Computed values

Formula; Space group; System; Method; Remark; Result
Ge; -; C_Ge–H_i complex, at the measured lattice, charge -1, C3v symmetry, local vibrational mode: the highest of 4, mainly a stretch of C-H; r²SCAN; -; "harmonic frequency shift on replacing the defect's hydrogen with deuterium -778.2 cm-1; harmonic H/D frequency ratio with the defect's H replaced by D 1.364; harmonic isotope shift ν(¹³C) − ν(¹²C) for substitution of the defect C atom -8.1 cm-1"
splitting of surface-bound SiCl into adsorbed chlorine and silicon atoms on Ir(111); -; -; harmonic transition-state theory on r2SCAN+rVV10//rev-vdW-DF2; the same calculation in rev-vdW-DF2 missed its lab check on barriers; "log10 of the rate constant of the forward reaction in s⁻¹ at 200 °C 1.0; log10 of the rate constant of the forward reaction in s⁻¹ at 300 °C 3.1; log10 of the rate constant of the forward reaction in s⁻¹ at 400 °C 4.5; log10 of the site-normalized backward rate constant in s⁻¹ at unit coverages, 300 °C 7.8"
(2×1) Si(100) with Cl on every dimer atom, one each; -; "etch step (*O)2(*SiCl)SiCl + HCl(g) → (*O)2SiCl2 + *SiHCl (HCl breaking the Si-Si dimer bond; O inserted in two of its back bonds), cell area 1.18 nm²"; HSE06-D3(BJ)//r2SCAN+rVV10; not checked against measurements; "adsorption energy before reaction (negative if bound) -0.15 eV; reaction energy from the separated reactants to the product -0.64 eV"
SiHCH3(a) → SiCH3(a) + H(a) on NiSi(111)-Ni/Si; -; -; harmonic transition-state theory on RPBE//rev-vdW-DF2; "the surface itself rearranges; the saddle is mainly another motion than the bond's breaking"; "log10 of the rate constant of the forward reaction in s⁻¹ at 200 °C 9.7; log10 of the rate constant of the forward reaction in s⁻¹ at 300 °C 10.3; log10 of the rate constant of the forward reaction in s⁻¹ at 400 °C 10.7; log10 of the site-normalized backward rate constant in s⁻¹ at unit coverages, 300 °C 2.7"
gas-phase dissociative electron attachment e⁻ + Ru(C4H6)(CO) → Ru(CO)⁻ + 1,3-C4H6; -; ligand: butadiene; CCSD(T)//ωB97X-D3(BJ); "not checked against measurements; some of this molecule's thresholds have a large triples correction; spin-contaminated"; thermodynamic threshold (T = 0 K) 1.44 eV
non-crystalline In–Ga–Zn oxide with [In]:[Ga]:[Zn] = 2:2:1; -; O atom (bonded to 2 In and 1 Zn at 1.93 to 2.09 Å), melt-quench model no. 3, without defects; LAK on r2SCAN geometries; "such values missed their lab check; a learned potential made the glass"; ¹⁷O C_Q 5.12 MHz
amorphous Si3N4; -; reaction Si-N + HF → Si-F + H-N of one molecule with one Si-N bond, at one 1.74 Å bond picked as typical, with the attacked Si bonded to 4 N, and the leaving N to 3 Si at angles of 93° and 145° to the bond; PBE0-D3(BJ) on r2SCAN+rVV10 geometries; a learned potential made the glass; computed zone-center band gap of the bare supercell before adding the molecule 5.20 eV
antipolar orthorhombic (Pbca) HfO2 with Sc on 18.8% of the cation sites and compensating vacancies on 4.69% of the O sites; -; stress-free, one quasi-random Hf26Sc6O61 cell; r²SCAN; not checked against measurements; computed band-gap energy (counting any defect levels) 4.3 eV
gas-phase ionizing electron–MoH2F2 collision yielding F + MoH2F⁺ + 2e with the ion in a rearranged structure; -; -; ωB97M-V//ωB97X-D3(BJ); "not checked against measurements; a ground state's spin is unsure"; thermodynamic threshold (T = 0 K) 13.50 eV
B-Ta2O5; -; Pt_Ta; HSE; -; "distance between Pt and its nearest neighbor O in the -1 charge state 1.94 Å; Pt off-site displacement, q = -1 0.18 Å; distance between Pt and its nearest neighbor O in the -2 charge state 1.96 Å; Pt off-site displacement, q = -2 0.17 Å; distance between Pt and its nearest neighbor O in the -3 charge state 1.97 Å; Pt off-site displacement, q = -3 0.26 Å"
LaIrGe; I41md; r²SCAN geometry; HSE; -; "areal ballistic conductance for transport normal to the (001) plane 0.163 ×10¹⁵ S/m²; areal ballistic conductance for transport normal to the (100) plane 0.217 ×10¹⁵ S/m²; areal ballistic conductance for transport normal to the (110) plane 0.216 ×10¹⁵ S/m²; areal ballistic conductance for transport normal to the (101) plane 0.220 ×10¹⁵ S/m²; areal ballistic conductance for transport normal to the (111) plane 0.218 ×10¹⁵ S/m²"
the gas-phase dissociative ionization e⁻ + Hf(OMe)4(CO) → Hf(OMe)3(CO) + OCH3⁺ (rearranged) + 2 e⁻; -; -; r2SCAN-D4//ωB97X-D3(BJ); not checked against measurements; thermodynamic threshold (T = 0 K) 11.47 eV